| Formula | Space group | System | Method | Remark | Result |
|---|---|---|---|---|---|
| Ag$_2$P$_2$O$_7$ | C2/m | - | PBEsol+D3(BJ) | doubtful: it includes the strain energy of another functional's geometry | formation energy -1.47 eV/atom |
| Ga$_2$Mg$_3$O$_6$ | R3m | in the unit cell of Mg$_3$In$_2$O$_6$ | GW (G0W0 from HSE06) | - | computed band gap 3.63 eV |